Simulation summary

r2SCAN meta-GGA run on CaB12C2 [Imma] finished: ΔE(VB1–VB2) = 0.14 eV
r2SCAN meta-GGA run on CuAl [Pmmn] finished: Cu–Al nearest-neighbor distance = 2.56 Å
HSE06 hybrid DFT run on CrGeVO6 [P42nm] finished: highest Cr on-site moment magnitude within atom-centered spheres = 2.38 μ_B
r²SCAN+U+rVV10 run on MgV6O5F19 [P1] finished: VB1–VB2 splitting in the spin channel of the VBM = 0.70 eV
r2SCAN meta-GGA run on LaZrZn4 [P6/mmm] finished: density of electronic states at εF = 0.57 per eV per atom
r²SCAN+rVV10 run on Ba2Te3 [P-1] finished: electron effective mass m* = 0.28 m_0
r2SCAN meta-GGA run on Nb2AuAl [P4/mmm] finished: (ρλ)_max (worst transport axis) = 18.4 ×10⁻¹⁶ Ω m²
r2SCAN meta-GGA run on Y2Mn3RuGe4 [P-4m2] (remark: metallic, and in good metals electrons carry most of the heat) finished: Pugh's ratio B/G = 1.64, vl = 5.24 km/s, S-wave velocity VS = 3.04 km/s, average sound velocity = 3.37 km/s, θ_Debye = 385 K, minimum lattice contribution to the thermal conductivity = 0.93 W/(m K)
r2SCAN meta-GGA run on Ca3Zn4Sn4 [Immm] finished: density of electronic states at εF = 0.16 per eV per atom
r2SCAN meta-GGA run on PbGe(PO4)2 [C2/c] finished: C46 = 1.0 GPa
r2SCAN meta-GGA run on La3Cu4In2 [C2/m] finished: volume-normalised absorption cross-section of a small spherical particle in water over 400–700 nm = 23 μm²/μm³, volume-normalised absorption cross-section of a small spherical particle in water over 700–1350 nm = 5.3 μm²/μm³
r2SCAN meta-GGA run on Ti5V8 [R-3m] finished: dNN(V–V) = 2.42 Å, Ti–V nearest-neighbor distance = 2.66 Å, dNN(Ti–Ti) = 2.82 Å
r2SCAN meta-GGA run on SrFe4Al8 [I4/mmm] finished: mean Sr Bader volume = 16.5 Å3, mean Fe Bader volume = 19.1 Å3, mean Al Bader volume = 13.3 Å3
r2SCAN meta-GGA run on Mg5ZnIn [P4/mmm] finished: EFG Vzz (Zn) = 2.86 ×10²¹ V/m², zinc electric field gradient (EFG) asymmetry parameter = 0.00, Zn quadrupolar coupling constant CQ (absolute value) = 8.44 MHz, position of the highest-frequency peak in the zinc NQR spectrum = 2.53 MHz, EFG Vzz (In) = 5.69 ×10²¹ V/m², indium electric field gradient (EFG) asymmetry parameter = 0.00
r²SCAN+rVV10 run on GaSbTe2 [R-3m] finished: volume = 28.8 Å³ per atom
r2SCAN meta-GGA run on Rh4Pt [Immm] finished: computed fundamental gap including spin–orbit effects = 0.00 eV